Simulation summary

When Ca2Rh3Li in R-3m is calculated with PET-OMat-S (machine-learned potential) (remark: without LO-TO splitting), the ω_max(Γ) is 408 cm-1.
When VGeSb in I4mm is calculated with r2SCAN (remark: without LO-TO splitting), the ω_max(Γ) is 231 cm-1.
When monoclinic BaBi2O4 in C2/m is calculated with rVV10 (remark: without LO-TO splitting), the ω_max(Γ) is 614 cm-1.
When cubic K3S4Ta in I-43m is calculated with r2SCAN (remark: without LO-TO splitting), the ω_max(Γ) is 425 cm-1.
We ran r2SCAN on tetragonal GaI4LiNa2 in I4/mmm (remark: without LO-TO splitting) and found that its ω_max(Γ) is 189 cm-1.
When BeMn2O3 in Imm2 (on the lattice of BeZn2O3) is calculated with r2SCAN (remark: without LO-TO splitting), the ω_max(Γ) is 841 cm-1.
We ran r2SCAN on trigonal Hg6SeTe5 in P3m1 (remark: without LO-TO splitting) and found that its ω_max(Γ) is 158 cm-1.
When Cu2Se in Pn-3m is calculated with PBEsol (remark: without LO-TO splitting), the ω_max(Γ) is 343 cm-1.
When B2 InPd is calculated with PBEsol (remark: without LO-TO splitting), the ω_max(Γ) is 145 cm-1.
When cubic Ba2O6TaTl in Fm-3m (+1.6% uniaxial strain along [001], other dimensions held) is calculated with HSE06 (remark: without LO-TO splitting), the ω_max(Γ) is 807 cm-1.
We ran PBEsol on tetragonal Al4GaP5 in I-4 (remark: without LO-TO splitting) and found that its ω_max(Γ) is 436 cm-1.
When orthorhombic Co2GaY2 in Immm is calculated with SevenNet-0 (machine-learned potential) (remark: without LO-TO splitting), the ω_max(Γ) is 183 cm-1.
We ran vdW-DF3-opt2 on BeZn2S3 in Imm2 (remark: without LO-TO splitting) and found that its ω_max(Γ) is 539 cm-1.
We ran PBEsol on Y4CuZn in P4/mmm (remark: without LO-TO splitting) and found that its ω_max(Γ) is 148 cm-1.
We ran r2SCAN on tetragonal Br4HgLi2 in P-42m (remark: without LO-TO splitting) and found that its ω_max(Γ) is 332 cm-1.
We ran PET-OMat-S (machine-learned potential) on TaCrSiC3 in P3m1 (remark: without LO-TO splitting) and found that its ω_max(Γ) is 716 cm-1.
When tetragonal CuGa3P2Te2 in P-4m2 (on the lattice of CuGa3P2Se2) is calculated with MACE-MPA-0 (machine-learned potential) (remark: without LO-TO splitting), the ω_max(Γ) is 391 cm-1.
When cubic AuTiZn2 in F-43m is calculated with PET-MAD-S 1.6 (machine-learned potential) (remark: without LO-TO splitting), the ω_max(Γ) is 225 cm-1.
We ran PBEsol on CdZn7Te8 in P3m1 (remark: without LO-TO splitting) and found that its ω_max(Γ) is 201 cm-1.
We ran r2SCAN on orthorhombic Ag2GeS2Te in Cmc21 (+4.5% shear strain between [010] and [001]) (remark: without LO-TO splitting) and found that its ω_max(Γ) is 394 cm-1.
When Pd6GeSi2 in P-62m is calculated with PBEsol (remark: without LO-TO splitting), the ω_max(Γ) is 353 cm-1.
When cubic Mg3OSn in Pm-3m is calculated with r2SCAN (remark: without LO-TO splitting), the ω_max(Γ) is 321 cm-1.
When orthorhombic CrIrS in Cmcm is calculated with HSE06+D3(BJ) (remark: without LO-TO splitting), the ω_max(Γ) is 396 cm-1.
We ran r2SCAN on trigonal Mg3Pb3Se5Te in P3m1 (remark: without LO-TO splitting) and found that its ω_max(Γ) is 289 cm-1.